Computed values

Q: What does transition-state theory on HSE06-D3(BJ)//r2SCAN+rVV10 give for the reaction [C2H3O2]* + CoCp2 → C5H5* + [C2H3O2]Co(C5H5) (CoCp2 = bis(cyclopentadienyl)cobalt) at a full inhibitor layer of acetic acid (bound by AcOH + OH* → C2H3O2* + H2O; 3.4 per nm²) on a-SiO2 with an OH site density of 4.1 sites/nm² (1.45 nm² supercell, gas pressure 10 Pa) (remark: not checked against measurements; a higher saddle may lie on the way; from a constrained structure, not a true saddle; one patch of a glass that a learned potential made; the slab has a lower form; with estimated vibrations)?
A: The log10(r_net / s⁻¹) per site at 150 °C, competing reactions neglected is -15.3, the log10(r_net / s⁻¹) per site at 250 °C, competing reactions neglected is -12.6 and the log10(r_net / s⁻¹) per site at 350 °C, competing reactions neglected is -10.8.